DFT results

Compound  Space group  Case  Functional  Remark  Result
Sr4CaZn  P4/mmm  (001) plane strained biaxially by -3.6%  HSE06  -  DOS near E_F (about ±0.2 eV) 0.950 states/eV per atom; strain energy 10.65 meV atom⁻¹; average in-plane stress (σ_xx + σ_yy)/2 (tensile > 0) -1.059 GPa
Au2Sn3Pb  Pn-3m  -  PET-OMat-S (machine-learned potential)  -  shear modulus (VRH average) 2.10 GPa; Hill Young's modulus E_H 6.23 GPa; second-order elastic constant C11 65.31 GPa; second-order elastic constant C12 49.80 GPa; second-order elastic constant C44 0.50 GPa; isotropic Poisson ratio (VRH) 0.481
ε-Cu3Sn  Pmmn  [010] axis strained uniaxially by -2.4%  PBEsol  -  DOS near E_F (about ±0.2 eV) 0.266 states/eV per atom; strain energy 2.467 meV atom⁻¹; stress along the uniaxial loading direction (positive for tension) -2.690 GPa
C6H2Cl2O4  P21/c  -  rVV10  without LO-TO splitting  highest phonon wavenumber at q = 0 (without LO–TO splitting) 3102 cm^-1
LaAu6Si2  P4/mmm  -1.6% biaxial strain in the (001) plane  HSE06  -  mean atomic volume 18.5 Å^3/atom
IrCo2Pt2  P4/n  -  LDA  -  calculated band gap 0.00 eV
MgCd2Zn4Te7  R3m  -  PBEsol  -  conduction-band effective mass 0.08 m_0
Ta2WFe  P4/mmm  antiferromagnetic order between adjacent (001) planes  r²SCAN-L  -  net spin moment 0.00 Bohr magnetons per atom
Fe2Rh5Pd  I4/mmm  -  PBEsol+DMFT  -  maximum PM-phase persistent d-shell moment 2.664 μB; largest instantaneous d-shell moment m_inst 2.893 μB
NaRhSe2  R-3m  -  LDA  -  mean atomic volume 19.7 Å^3/atom
NbSnSe4  -  two-dimensional (2D) nanosheet, ε_biax = +3% in plane  PBEsol  -  calculated band gap 0.00 eV
BaSrAgP  F-43m  -  HLE17  -  harmonic mean of the directional hole effective masses 0.331 m_0; optical transition energy (median) 1.552 eV